Calculated properties

We ran LC-ωPBE-D3(BJ)/SMD//B3LYP-D4 on the aqueous cleavage of the W-N bond of WO2(OH)-NHWO2OH (a cluster model of the oxidised surface of a nitride of W) by H3PO4 (3 further explicit waters, etchant at 1 mol/L, a path on which the metal first binds the new group) (remark: this method missed its lab check; the vibrations don't confirm a saddle; includes the metal's uptake of water; the metal may hold too few waters; forms with a further bridge, which can be much lower, were left out) and found that its relative Gibbs energy of TS3 (W-N scission, 25 °C, separated reactants = 0) is -42.6 kJ mol⁻¹.
When In–P bond oxidation in In(OH)2(H2O)-PH2 (InP cluster model) by aqueous H2O2 (no additional explicit water molecules, 1 M etchant, stepwise oxidation) is calculated with ωB97M-V/C-PCM//B3LYP-D4 (remark: this method missed its lab check; probably too high, as this functional overestimates saddles with a long O-O bond; includes the metal's uptake of water; the metal may hold too few waters), the Gibbs free energy of TS3 relative to separated reactants, P-O formation with In-P and O-O cleavage and H transfer, at 25 °C is 121.7 kJ mol⁻¹.
When the breaking of the Si-N bond by OH⁻(aq) in SiN_x modeled as the cluster SiF3-NHSiH3 (extra explicit waters: 4, etchant: 1 M, mechanism: associative) is calculated with ωB97M-V/C-PCM//B3LYP-D4 (remark: this method missed its lab check; in ωB97M-V/SMD it lies below a neighboring minimum, so is no barrier from that side), the G_rel of the 3rd TS (H transfer, T = 25 °C, zero at separated reactants) is -26.9 kJ mol⁻¹ and the relative Gibbs energy of TS4 (Si-N bond breaking, 25 °C, separated reactants set to zero) is -40.4 kJ mol⁻¹.
We ran DLPNO-CCSD(T)/CBS//B3LYP-D4 plus ωB97M-V/SMD solvation on the Si-Si bond-breaking attack of HF2⁻(aq) on the Si(SiH3)F2-SiH3 cluster model of silicon (associative path, 1 extra explicit water, 1 M etchant) (remark: this method missed its lab check; in ωB97M-V/SMD it lies below a neighboring minimum, so is no barrier from that side; with so few waters the separated reactants lie too high, so the etchant seems too reactive) and found that its G_rel of TS3 (forming Si···F bond, 2 H transfers, zero at separated reactants, 25 °C) is 58.4 kJ mol⁻¹.